Compound, System, Method, Remark, Result
amorphous In-Ga-Zn-O (In:Ga:Zn = 5:1:6), "In atom (with a share of the trapped electrons; neighbours O at 2.11, 2.14, 2.20 and 2.38 Å; nearest metal Ga at 2.75 Å; 5.27 Å from the defect) at interstitial H (charge -1; as a hydroxyl; nearest metals Zn at 2.4 Å, Zn at 2.4 Å, Zn at 2.4 Å, Ga at 2.6 Å and In at 2.7 Å)", HSE06 ΔSCF on r²SCAN geometries, "not checked against measurements; a learned potential made the glass; it may ionize in a larger cell; metals trap two of the electrons, and in HSE06 such forms are almost never as stable as charge +1; includes a lasting rearrangement of the glass; without the cell's charged background, about 0.2 eV higher per unit of positive charge", core-level In 3d binding-energy shift (relative to its element's mean in the defect-free film) -0.63 eV
amorphous In-Ga-O with In:Ga = 1:1, "In atom (neighbours O at 2.08, 2.10, 2.12, 2.16 and 2.17 Å; nearest metal Ga at 3.26 Å; 1.92 Å from the defect) at an O vacancy (charge +2; the missing O was bonded to 1 In and 2 Ga; nearest metals Ga at 1.8 Å, In at 1.9 Å, Ga at 2.9 Å, Ga at 3.2 Å and In at 3.7 Å)", HSE06 ΔSCF on r²SCAN geometries, "not checked against measurements; a learned potential made the glass; without the cell's charged background, about 0.2 eV higher per unit of positive charge", core-level In 3d binding-energy shift (relative to its element's mean in the defect-free film) 0.14 eV
amorphous In-Zn-O with In:Zn = 1:1, "In atom (with a share of the trapped electrons; neighbours O at 2.17, 2.18, 2.28, 2.31 and 2.44 Å; nearest metal In at 2.78 Å; 4.45 Å from the defect) at interstitial H (charge -1; as a hydroxyl; nearest metals In at 2.5 Å, In at 2.5 Å, In at 2.7 Å, Zn at 2.8 Å and In at 2.9 Å)", r²SCAN ΔSCF, "not checked against measurements; a learned potential made the glass; it may ionize in a larger cell; metals trap two of the electrons, and in HSE06 such forms are almost never as stable as charge +1; without the cell's charged background, about 0.2 eV higher per unit of positive charge", core-level In 3d binding-energy shift (relative to its element's mean in the defect-free film) -0.30 eV
amorphous In-Ga-Zn-O (In:Ga:Zn = 3:2:1), "In atom (with a share of the trapped electrons; neighbours O at 2.14, 2.15, 2.18, 2.24 and 2.39 Å; nearest metal In at 3.11 Å; 1.97 Å from the defect) at an O vacancy with one H 2.8 Å away (charge -1; as H on metal; the missing O was bonded to 4 In; the metals nearest to the vacant site are In at 1.7 Å, In at 2.0 Å, In at 2.2 Å, In at 2.4 Å and Ga at 3.4 Å)", LAK ΔSCF on r²SCAN geometries, "not checked against measurements; a learned potential made the glass; it may ionize in a larger cell; metals trap two of the electrons, and in HSE06 such forms are almost never as stable as charge +1; without the cell's charged background, about 0.2 eV higher per unit of positive charge", core-level In 3d binding-energy shift (relative to its element's mean in the defect-free film) -0.35 eV
amorphous HfO2 on amorphous In3GaZn2O8, In atom (bonded to 5 O at 2.02 to 2.20 Å; 2.9 Å from the defect's centre; 1.1 Å into the amorphous In3GaZn2O8 from the interface) at interstitial O (charge 0; 1.0 Å into the amorphous HfO2 from the interface) in a stack, PBEsol ΔSCF on HSE06 geometries, atoms' shifts narrowly missed their lab check; one small model of the interface, core-level In 3d binding-energy shift (relative to the mean line inside the amorphous In3GaZn2O8 without the defect) -0.01 eV; initial-state part of the In 3d shift (relative to the mean line inside the amorphous In3GaZn2O8 without the defect) 0.00 eV; final-state (screening) part of the In 3d shift (relative to the mean line inside the amorphous In3GaZn2O8 without the defect) -0.01 eV
amorphous In-Ga-O with In:Ga = 1:5, "In atom (neighbours O at 2.06, 2.08, 2.15, 2.18 and 2.23 Å; nearest metal Ga at 3.06 Å; 2.29 Å from the defect) at an O vacancy (charge +2; the missing O was bonded to 1 In and 2 Ga; nearest metals Ga at 2.1 Å, In at 2.3 Å, Ga at 3.1 Å, Ga at 3.5 Å and In at 3.6 Å)", HSE06 ΔSCF on r²SCAN geometries, "not checked against measurements; a learned potential made the glass; without the cell's charged background, about 0.2 eV higher per unit of positive charge", core-level In 3d binding-energy shift (relative to its element's mean in the defect-free film) 0.68 eV
amorphous SiO₂ on an amorphous InGaZnO₄ substrate, In atom (bonded to 5 O at 2.09 to 2.17 Å and 1 F at 2.21 Å; bonded to the added F; 4.4 Å into the amorphous InGaZnO4 from the interface) at an O vacancy with added H and F (charge +2; 2.9 Å into the amorphous InGaZnO4 from the interface) in a stack, r²SCAN ΔSCF on HSE06 geometries, atoms' shifts narrowly missed their lab check; one small model of the interface; includes a wider rearrangement of the stack, core-level In 3d binding-energy shift (relative to the mean line inside the amorphous InGaZnO4 without the defect) 0.44 eV
amorphous In-Ga-Zn-O (In:Ga:Zn = 2:1:2), "In atom (neighbours O at 2.06, 2.06, 2.19 and 2.22 Å; H at 1.85 and 2.37 Å; nearest metal In at 3.12 Å; 1.85 Å from the defect) at an O vacancy holding two H (charge 0; as two H on metals; the missing O was bonded to 1 In, 1 Ga and 1 Zn; nearest metals Ga at 1.7 Å, Zn at 2.1 Å, In at 2.2 Å, Zn at 3.4 Å and Ga at 3.5 Å)", LAK ΔSCF on r²SCAN geometries, not checked against measurements; a learned potential made the glass, core-level In 3d binding-energy shift (relative to its element's mean in the defect-free film) -0.09 eV
amorphous In-Zn-O with In:Zn = 1:5, "In atom (with a share of the trapped electrons; neighbours O at 2.13, 2.17 and 2.35 Å; nearest metal Zn at 2.64 Å; 2.64 Å from the defect) at interstitial H (charge -1; as a hydroxyl; nearest metals Zn at 2.2 Å, Zn at 2.3 Å, Zn at 2.4 Å, Zn at 2.4 Å and Zn at 2.5 Å)", r²SCAN ΔSCF, "not checked against measurements; a learned potential made the glass; metals trap two of the electrons, and in HSE06 such forms are almost never as stable as charge +1; includes a lasting rearrangement of the glass; without the cell's charged background, about 0.2 eV higher per unit of positive charge", core-level In 3d binding-energy shift (relative to its element's mean in the defect-free film) 0.05 eV
amorphous In-Ga-Zn oxide (In:Ga:Zn = 1:1:2), "random atom, defect-free", r²SCAN ΔSCF, not checked against measurements; a learned potential made the glass, "core-level In 3d binding-energy shift (relative to its element's mean in the defect-free film, mean over 16 sites) -0.12 eV; core-level In 3d binding-energy shift (relative to its element's mean in the defect-free film, lowest of 16 sites) -0.61 eV; core-level In 3d binding-energy shift (relative to its element's mean in the defect-free film, highest of 16 sites) 0.26 eV; scatter (1σ) of the core-level In 3d binding-energy shift (over 16 sites) 0.24 eV; core-level In 3d binding-energy shift (relative to its element's mean in the defect-free film, mean over the 5 sites where it's bonded to 5 O) 0.05 eV; core-level In 3d binding-energy shift (relative to its element's mean in the defect-free film, mean over the 11 sites where it's bonded to 6 O) -0.20 eV"
amorphous In-Ga-Zn oxide (In:Ga:Zn = 3:1:1), "In atom (neighbours O at 2.06, 2.10, 2.14, 2.24 and 2.27 Å; nearest metal Zn at 3.22 Å; 2.65 Å from the defect) at interstitial H (charge +1; as a hydroxyl; nearest metals In at 2.5 Å, Ga at 2.6 Å, In at 2.7 Å, In at 2.7 Å and In at 2.7 Å)", LAK ΔSCF on r²SCAN geometries, "not checked against measurements; a learned potential made the glass; without the cell's charged background, about 0.2 eV higher per unit of positive charge", core-level In 3d binding-energy shift (relative to its element's mean in the defect-free film) 0.47 eV
amorphous In-Zn oxide (In:Zn = 2:1), "In atom (neighbours O at 2.07, 2.10, 2.12, 2.20, 2.21 and 2.44 Å; nearest metal Zn at 3.08 Å), defect-free, quenched sample 3", HSE06 ΔSCF on r²SCAN geometries, not checked against measurements; a learned potential made the glass, core-level In 3d binding-energy shift (relative to its element's mean in the defect-free film) -0.41 eV
amorphous In-Zn oxide (In:Zn = 5:1), "In atom (neighbours O at 2.07, 2.10, 2.34 and 2.52 Å; H at 1.80 Å; nearest metal In at 3.25 Å; 1.8 Å from the defect) at an O vacancy holding two H (charge 0; as two H on metals; the missing O was bonded to 2 In and 1 Zn; nearest metals Zn at 2.0 Å, In at 2.2 Å, In at 2.5 Å, Zn at 2.7 Å and In at 3.5 Å)", LAK ΔSCF on r²SCAN geometries, not checked against measurements; a learned potential made the glass; includes a lasting rearrangement of the glass, core-level In 3d binding-energy shift (relative to its element's mean in the defect-free film) 0.12 eV
amorphous Al₂O₃ on an amorphous InGa₃Zn₂O₈ substrate, In atom (bonded to 6 O at 2.06 to 2.41 Å; 2.3 Å from the defect's centre; 5.4 Å into the amorphous InGa3Zn2O8 from the other interface) at an O vacancy (charge 0; 6.5 Å into the amorphous InGa3Zn2O8 from the interface) in a stack, HSE06 ΔSCF, atoms' shifts narrowly missed their lab check; one small model of the interface, core-level In 3d binding-energy shift (relative to the same atom without the defect) 0.08 eV
monoclinic hafnium oxide, "pair made of In substituting for Hf and S substituting for O, charge -1, on the O site with 3 Hf at 2.04 to 2.14 Å, atom: In with 5 O at 2.08 to 2.35 Å and 1 S at 2.32 Å, part of the defect", HSE06 ΔSCF on r²SCAN geometries, "such values missed their lab check, which had only other elements", core-level In 3d binding-energy shift (relative to In on Hf's site at charge -1) -0.06 eV
amorphous Al₂O₃ on an amorphous In₃GaZn₂O₈ substrate, In atom (bonded to 4 O at 2.09 to 2.15 Å and 1 F at 2.24 Å; bonded to the added F; 0.7 Å into the amorphous Al2O3 from the interface) at an O vacancy with added F (charge +1; 1.2 Å into the amorphous In3GaZn2O8 from the interface) in a stack, PBEsol ΔSCF on HSE06 geometries, atoms' shifts narrowly missed their lab check; one small model of the interface, core-level In 3d binding-energy shift (relative to the same atom without the defect) 0.66 eV; initial-state part of the In 3d shift (relative to the same atom without the defect) 0.58 eV; final-state (screening) part of the In 3d shift (relative to the same atom without the defect) 0.08 eV
amorphous In-Ga-O with In:Ga = 1:2, metal with a share of the trapped electrons at an O vacancy (charge 0), r²SCAN ΔSCF, not checked against measurements; a learned potential made the glass; some sites may ionize in a larger cell; some sites include a lasting rearrangement of the glass, "core-level In 3d binding-energy shift (relative to its element's mean in the defect-free film, mean over the 5 sites where it's bonded to 5 O) -0.31 eV"
amorphous In-Ga-Zn oxide (In:Ga:Zn = 5:1:3), "In atom (neighbours O at 2.12, 2.14, 2.18, 2.19, 2.44 and 2.59 Å; nearest metal Zn at 3.31 Å; 2.68 Å from the defect) at interstitial H (charge +1; as a hydroxyl; nearest metals In at 2.6 Å, In at 2.6 Å, In at 2.7 Å, In at 2.7 Å and In at 2.8 Å)", HSE06 ΔSCF on r²SCAN geometries, "not checked against measurements; a learned potential made the glass; without the cell's charged background, about 0.2 eV higher per unit of positive charge", core-level In 3d binding-energy shift (relative to its element's mean in the defect-free film) 0.37 eV
amorphous In-Ga oxide (In:Ga = 3:1), "In atom (with a share of the trapped electrons; neighbours O at 2.07, 2.22 and 2.33 Å; nearest metal In at 3.06 Å; 4.11 Å from the defect) at interstitial H (charge -1; as a hydroxyl; nearest metals In at 2.3 Å, In at 2.4 Å, In at 2.7 Å, In at 2.9 Å and In at 2.9 Å)", r²SCAN ΔSCF, "not checked against measurements; a learned potential made the glass; metals trap two of the electrons, and in HSE06 such forms are almost never as stable as charge +1; without the cell's charged background, about 0.2 eV higher per unit of positive charge", core-level In 3d binding-energy shift (relative to its element's mean in the defect-free film) -0.27 eV